{"formula": "Ra₃S₄Sr", "sg": "Cmmm, orthorhombic", "xc": "r2SCAN+rVV10", "electron DOS mass mde [m₀]": 0.64, "effective conduction band density of states (300 K) [cm^-3]": 1.3e+19, "CB1–CB2 separation [eV]": 0.06, "effective mass of holes [m₀]": 1.0, "m*_DOS,h [m₀]": 3.3, "valence band effective density of states Nv at 300 K [cm^-3]": 1.5e+20}
{"formula": "Fe₃Mn₂", "sg": "C2/c, monoclinic", "xc": "r2SCAN", "Drude plasma energy ħΩ_p [eV]": 5.32, "RMS Fermi velocity [×10⁵ m/s]": 5.01, "ρ0λ product [×10⁻¹⁶ Ω m²]": 12.3, "lowest plasma frequency ωp [eV]": 5.16, "ωp,max [eV]": 5.40, "ρλ along the most favorable axis [×10⁻¹⁶ Ω m²]": 11.5}
{"formula": "Bi₂F₁₁Y", "sg": "Ibam, orthorhombic", "xc": "r2SCAN", "reflectance at 450 nm [%]": 5, "reflectance at 550 nm [%]": 4, "reflectance at 633 nm [%]": 3, "reflectance at 650 nm [%]": 5}
{"formula": "La₃Ni₂", "sg": "R3̄c, rhombohedral", "xc": "r2SCAN", "bare Drude plasma energy [eV]": 2.49, "smallest principal Drude plasma energy ħω_p [eV]": 2.14, "lowest bulk plasmon energy [eV]": 8.83, "negative of the ratio of the real to the imaginary part of the permittivity at 633 nm": 0.17, "solar absorptance at zero transmittance [%]": 39, "light transmittance τv of a 10 nm layer [%]": 23}
{"formula": "Y2ZrCo", "sg": "Pnma", "xc": "r2SCAN", "μ0M [T]": 0.040, "P(EF) [%]": 15}
{"formula": "Ba₄Bi₈Zn", "sg": "Pmm2, orthorhombic", "xc": "r2SCAN+rVV10", "calculated band-gap energy [eV]": 0.00}
{"formula": "Cl₈InNaPb₂", "sg": "P2/m, monoclinic", "xc": "r2SCAN+rVV10", "mean atoms-in-molecules (AIM) basin volume for Na [Å3]": 9.6, "mean atoms-in-molecules (AIM) basin volume for Pb [Å3]": 24.2, "mean atoms-in-molecules (AIM) basin volume for In [Å3]": 13.7, "mean atoms-in-molecules (AIM) basin volume for Cl [Å3]": 33.0}
{"formula": "NaTlPuF6", "sg": "P-31c", "xc": "r2SCAN", "calculated band-gap energy [eV]": 1.47}
{"formula": "MgO₅SnSr₂", "sg": "Cmc2₁, orthorhombic", "xc": "r2SCAN", "c-axis hole effective mass [m₀]": 2.5, "effective mass of holes in the b direction [m₀]": 4.6, "hole effective mass along the a axis [m₀]": 6.2}
{"formula": "ScHf3Zr3", "sg": "P63/m", "xc": "r2SCAN", "Hf quadrupolar coupling magnitude [MHz]": 669, "highest Hf NQR frequency [MHz]": 136, "electric field gradient Vzz at Zr [×10²¹ V/m²]": 6.25, "ηQ(Zr)": 0.69, "Zr quadrupolar coupling magnitude [MHz]": 26.6, "highest Zr NQR frequency [MHz]": 7.41}
{"formula": "F₁₂Hg₃Na₄Sr", "sg": "Im3̄, cubic", "xc": "r2SCAN", "E_form [eV per atom]": -2.49}
{"formula": "Au₆MgSc₂", "sg": "C2/m, monoclinic", "xc": "r2SCAN", "⟨ε2^inter⟩ (800–2500 nm)": 28}
{"formula": "H₆LaNaOs", "sg": "F4̄3m, cubic", "xc": "HSE06", "calculated minimum vertical gap between the valence and conduction bands [eV]": 3.94, "calculated band gap with SOC [eV]": 3.46, "calculated min. direct gap (incl. SOC) [eV]": 3.72}
{"formula": "Li₂MnS₄Si", "sg": "Pna2₁, orthorhombic", "xc": "r2SCAN shifted to the HSE06 gap", "refractive index at 589 nm for light polarized along a": 2.12, "n (E ∥ b, λ = 589 nm)": 2.10, "refractive index along the c axis at 589 nm": 2.13}
{"formula": "CaAg6F8", "sg": "R-3", "xc": "r2SCAN", "effective mass of holes in the a–b plane [m₀]": 15, "c-axis hole effective mass [m₀]": 36}
{"formula": "C₈H₁₄N₂O₇S₂", "sg": "P2/c, monoclinic", "xc": "r2SCAN + SOC", "valence-band spin splitting [meV]": 0.00, "valence-band linear Rashba/Dresselhaus spin-splitting coefficient [eV Å]": 0.00, "conduction band spin-splitting energy [meV]": 0.00, "spin-splitting parameter α of the conduction band [eV Å]": 0.00}
{"formula": "SSe₂Ta", "sg": "Cmcm, orthorhombic", "xc": "r2SCAN+rVV10", "absorption cross section per particle volume (C_abs/V) for a small sphere immersed in water, 400 to 700 nm [μm²/μm³]": 11, "absorption cross section per particle volume (C_abs/V) for a small sphere immersed in water, 700 to 1350 nm [μm²/μm³]": 9.8}
{"formula": "AgCsPRb", "sg": "Ama2, orthorhombic", "xc": "r2SCAN + SOC", "valence-band spin splitting [meV]": 0.00, "valence-band linear Rashba/Dresselhaus spin-splitting coefficient [eV Å]": 0.05, "conduction band spin-splitting energy [meV]": 0.00}
{"formula": "IrO₆Rb₂Sr₂", "sg": "C2/m, monoclinic", "xc": "r2SCAN", "E_form [eV per atom]": -1.88}
{"formula": "Mg3Pd4Al2", "sg": "P-3m1", "xc": "r2SCAN", "Pd 4d projected DOS at the Fermi level (states/eV per Pd atom)": 0.23, "Al 3p projected DOS at the Fermi level (states/eV per Al atom)": 0.59}
{"formula": "CeRbS₂", "sg": "R3̄m, rhombohedral", "xc": "r2SCAN+rVV10", "rubidium 4p occupation number per atom": 6.0, "rubidium 4p band centre (filled states only, valence band top at zero) [eV]": -11.81, "cerium 5d occupation number per atom": 1.7, "cerium 4f occupation number per atom": 1.2, "cerium 4f band centre (filled states only, valence band top at zero) [eV]": -0.33, "sulfur 3p occupation number per atom": 4.8}
{"formula": "Ba₄BiP", "sg": "P4/mmm, tetragonal", "xc": "r2SCAN+rVV10", "bulk resistivity times mean free path along the axis where the product is largest [×10⁻¹⁶ Ω m²]": 43.0}
{"formula": "Sr2LaMoO6", "sg": "P21/c", "xc": "HSE06", "max. abs. magnetic moment per Mo atom (within atomic spheres) [Bohr magnetons]": 0.51}
{"formula": "Ba₂Pd₃PtSb₄", "sg": "P4̄m2, tetragonal", "xc": "r2SCAN", "electronic density of states N(EF) with SO coupling [per eV per atom]": 0.51}